## Cu2CdO4 in I41/a
DFT (r2SCAN) results
conduction-band effective mass: 2.00 mₑ

## C26H36CoN2O14 in P-1
hybrid DFT (HSE06) results
calculated band gap: 4.51 eV

## LaSrKCl6 in P-31c
r²SCAN+rVV10 shifted to the HSE06 gap results
refractive index in the long-wavelength limit: 1.61
high-frequency dielectric constant: 2.59
refractive index at 589 nm: 1.63
Δn (long-wavelength limit): 0.029
birefringence at a wavelength of 589 nm: 0.031
Abbe's number: 48

## Pd3Nb2 in I4/mmm
DFT (r2SCAN) results
elastic stiffness constant C11: 318 GPa
elastic stiffness constant C12: 102 GPa
elastic stiffness constant C13: 157 GPa
elastic stiffness constant C33: 286 GPa
elastic stiffness constant C44: 104 GPa
elastic stiffness constant C66: 26.5 GPa

## AuMg4Sr in Pmma
DFT (r2SCAN) results
remark: metallic, and in good metals electrons carry most of the heat
Pugh ratio (K/G): 1.74
compressional wave velocity: 4.06 km s⁻¹
transverse speed of sound: 2.32 km s⁻¹
average acoustic velocity: 2.57 km s⁻¹
Θ_D: 260 K
minimum phonon thermal conductivity: 0.56 W/(m K)

## C5H7N2O3PZn in P2_1/c
r²SCAN+rVV10 results
V_zz(Zn): -1.87 ×10²¹ V/m²
η of the EFG at Zn: 0.58
Zn quadrupolar coupling magnitude: 5.51 MHz
Zn NQR frequency ν_NQR (highest line): 1.56 MHz
V_zz(P): -1.41 ×10²¹ V/m²
η of the EFG at P: 0.95

## MnRb2Cl2F2 in I4/mmm
r²SCAN+U results
elastic stiffness constant C11: 58.3 GPa
elastic stiffness constant C12: 36.9 GPa
elastic stiffness constant C13: 11.3 GPa
elastic stiffness constant C33: 45.7 GPa
elastic stiffness constant C44: 7.5 GPa
elastic stiffness constant C66: 37.7 GPa

## CoZr2Ge in P2_1/m
DFT (r2SCAN) results
mean atomic volume: 17.9 Å^3/atom

## LiCaCoF6 in C2/c
r²SCAN+U results
magnetization M: 0.00 μB per atom

## EuBaI4 in C2/c
r²SCAN+rVV10 results
magnetization M: 1.17 μB per atom

## Rb3CoC6N6 in P2_1/c
DFT (r2SCAN) results
avg. Bader vol. (Rb): 28.7 Å^3
avg. Bader vol. (Co): 7.8 Å^3
avg. Bader vol. (C): 10.8 Å^3
avg. Bader vol. (N): 24.6 Å^3

## MgBr2·4H2O in P2_1/c
r²SCAN+rVV10 results
effective mass of holes in the c direction: 1.0 mₑ
hole effective mass along the b axis: 5.0 mₑ
m_h* normal to the bc plane: 9.9 mₑ